Simulation summary

Ru3Ti2Sb2 (No. 160), (11-20) surface plane, slab thickness = 10.9 Å by PBEsol → ionization potential 4.2 eV